With r²SCAN+rVV10, we obtain for a-Al₂O₃-MgO-SiO₂-B₂O₃ (34 mol% MgO, 24.1 mol% SiO₂ and 3.5 mol% B₂O₃, balance Al₂O₃) (remark: a learned potential made the glass) a density of 2.92 g/cm³.
Calculations on a-As₂₆Ge₆In₆Se₆₂ with r²SCAN with HSE06's shift (remark: a learned potential made the glass; this method failed a lab check: Tauc gap, between like materials) yield a calculated Tauc gap of 1.546 eV.
With r²SCAN+rVV10, we obtain for amorphous Ge49Se40Te11 (remark: a learned potential made the glass) a mean Born charge (Ge) of 2.17 e, a mean Born charge (Se) of -2.14 e and a mean Born charge (Te) of -1.87 e.
With r²SCAN+rVV10, we obtain for a-Ge₂₅Se₃₈Te₃₇ (remark: a learned potential made the glass) a density of 4.795 g/cm³, a Young's modulus of 16.446 GPa, a mean coordination of 2.527, a mean bond length of 2.518 Å and a formation energy of -0.077 eV/atom.
With r²SCAN+rVV10, we obtain for amorphous Bi₂O₃-doped TiO₂ (19 mol% Bi₂O₃) (remark: a learned potential made the glass) a density of 5.85 g/cm³.
Calculations on amorphous Hf50Al37Ta13 oxide with r²SCAN+rVV10 (remark: a learned potential made the glass) yield a Cahill-Pohl minimum thermal conductivity at 300 K of 1.0 W/(m K), a Cahill-Pohl minimum thermal conductivity at high temperature of 1.1 W/(m K), a longitudinal speed of sound of 5.14 km/s and a transverse speed of sound of 2.68 km/s.
Calculations on a-Ta₂O₅-HfO₂-SiO₂ (31.6 mol% Ta₂O₅ and 15.8 mol% SiO₂, balance HfO₂) with r²SCAN+rVV10 (remark: a learned potential made the glass) yield an electronic dielectric constant of 3.92 and a static dielectric constant of 15.1.
With HSE06, we obtain for Cl at an interstitial site (Clᵢ) in a-Al₀.₂₈₅₇Mg₀.₁₄₂₉O₀.₅₇₁₄ (remark: this method missed its lab check; a learned potential made the glass; often inside a band) a standard deviation over sites of the vertical level above valence band (charge +1 to 0) of 0.25 eV.
Calculations on a-Zr₀.₃₉Ti₀.₃₅Si₀.₂₆O₂ with r2SCAN (remark: a learned potential made the glass) yield a static dielectric constant of 16.600.
With r²SCAN+rVV10, we obtain for amorphous Ti38Zr28Y21Lu13 oxide (remark: a learned potential made the glass) a density of 5.491 g/cm³, a Young's modulus of 128.966 GPa, a mean coordination of the cations of 6.277, a mean bond length of 2.132 Å and a formation energy of -3.607 eV/atom.
With r²SCAN+rVV10, we obtain for amorphous Sb24S76 (remark: a learned potential made the glass; this method failed its lab check; its conductivities tend to be low) a Allen-Feldman thermal conductivity (100 K) of 0.150 W/(m K), a Allen-Feldman thermal conductivity (150 K) of 0.163 W/(m K), a Allen-Feldman thermal conductivity (200 K) of 0.170 W/(m K), a Allen-Feldman thermal conductivity (250 K) of 0.173 W/(m K), a Allen-Feldman thermal conductivity (400 K) of 0.177 W/(m K) and a Allen-Feldman thermal conductivity (500 K) of 0.178 W/(m K).
Calculations on Mo on Te's site in amorphous TeO2 (mean over sites) with HSE06 (remark: this method failed its lab check; a learned potential made the glass) yield a transition level above valence band (+2/+1) of 2.27 eV, a transition level below conduction band (+2/+1) of 1.65 eV, a transition level above valence band (+1/0) of 2.28 eV, a transition level below conduction band (+1/0) of 1.64 eV, a transition level above valence band (0/-1) of 2.69 eV and a transition level below conduction band (0/-1) of 1.24 eV.
With r²SCAN+rVV10, we obtain for a-SiO₂-La₂O₃-Al₂O₃ (23.9 mol% La₂O₃ and 16.9 mol% Al₂O₃, balance SiO₂) (remark: a learned potential made the glass) a density of 4.106 g/cm³, a Young's modulus of 72.467 GPa, a mean coordination of the cations of 5.175, a mean bond length of 2.090 Å and a formation energy of -3.332 eV/atom.
Calculations on amorphous Al78La12Sr10 oxide with r²SCAN+rVV10 (remark: a learned potential made the glass) yield a harmonic heat capacity (100 K) of 0.214 J/(g K), a harmonic heat capacity (150 K) of 0.340 J/(g K), a harmonic heat capacity (200 K) of 0.445 J/(g K), a harmonic heat capacity (250 K) of 0.531 J/(g K), a harmonic heat capacity (300 K) of 0.597 J/(g K) and a harmonic heat capacity (400 K) of 0.689 J/(g K).
With r²SCAN+rVV10, we obtain for a-Zn₀.₃₈Ga₀.₃₅In₀.₂₇O₁.₃₁ (remark: a learned potential made the glass; this method failed its lab check; its conductivities tend to be low) a Allen-Feldman thermal conductivity (600 K) of 0.864 W/(m K).
With r²SCAN+rVV10, we obtain for amorphous Hf59La32Sr9 oxide (remark: a learned potential made the glass) a harmonic heat capacity (500 K) of 0.337 J/(g K) and a harmonic heat capacity (600 K) of 0.346 J/(g K).